{"formula": "bare Ir(111) surface", "case": "surface Ir atom (bonded to 9 Ir, and to F of the adsorbate; level with the adsorbate-free surface's top heavy atom; one of 2 alike) beside the adsorbed product of the step WF5* → WF4* + F* (earlier: WF6 dissociates at its bond to F), coverage 0.98 per nm²", "xc": "RPBE ΔSCF on r²SCAN+rVV10 geometries", "remark": "its lab check passed, but had no case like this; the product may have lower forms", "core-level Ir 4f7/2 binding energy (from the Fermi level, calibrated to one measured line) [eV]": 60.92, "core-level Ir 4f7/2 binding-energy shift (relative to the substrate's own line) [eV]": 0.11}